formula	space group	case	method	atomic volume [Å^3/atom]
Sc3HfC2	P-3m1	-	r²SCAN	17.2
Bi2Ge2O7	C2/m	-	r²SCAN	14.8
TiSn2O6	Pnn2	-	HSE06	11.5
BiAlS3	Pm	-	r2SCAN+rVV10	23.7
Tc3Pd4	P63/m	-	r²SCAN	14.5
CuIn5S8	F-43m	-	r2SCAN+rVV10	21.8
MgBe2F6	C2/c	-	r²SCAN	12.4
Nb8RuRh7Ge8	F-43m	-	r²SCAN	17.5
LuSiBO5	P21/c	-	r²SCAN	10.3
Ca10(AsO4)6(O2)	P-3	-	HSE06	13.6
RhSn10Ge4SbO32	Cm	-	HSE06	11.2
tungsten sulfide selenide	P-3m1	-	r2SCAN+rVV10	19.4
Sr2CaAl2N4	C2/c	-	r²SCAN	14.5
W17InAs2	P4/mmm	-	r²SCAN	16.6
ScPd5Ga2	I4/mmm	-	r²SCAN	15.1
Ti12Tl5C8	R3m	-	r²SCAN	14.0
Ti7Ta2Pd11	P4mm	no spin	r²SCAN	15.8
Sc5Re2O12	C2/m	-	r²SCAN	11.3
ordered In0.8Ga0.2Te	Cm	-	r2SCAN+rVV10	34.7
NiIrGe2	P21/c	-	r2SCAN+rVV10	14.4
LiBaMgGaSiN4	I-4	-	r2SCAN+rVV10	12.2
Ca2Zr3Ge4	P41212	-	r²SCAN	21.5
Sc3Mn18Sn19	Cm	-	r²SCAN	20.4
Pd2Cu9Zn5Sb2	P4mm	-	r²SCAN	14.0